DFT results

CsCeCuS3 [Cmcm]; r2SCAN, of the electrons alone; refractive index 2.596; birefringence δ 0.908